| Compound | System | Functional | Remark | Quadrupole coupling C_Q of ⁶⁷Zn [MHz] | Field-gradient asymmetry η |
|---|---|---|---|---|---|
| amorphous InGaZnO4 (cooled at 3 K/ps) | Zn atom (bonded to 4 O; 3.35 Å from the defect) at an O vacancy holding one H (charge -1; as H on metal; the missing O was bonded to 3 Ga; nearest metals Ga at 1.9 Å, Ga at 2.4 Å, Ga at 2.5 Å, Ga at 2.7 Å and Zn at 3.4 Å) | r2SCAN | such values missed their lab check; a learned potential made the glass; it may ionize in a larger cell; metals trap two of the electrons, and in HSE06 such forms are almost never as stable as charge +1 | 15.6 | 0.52 |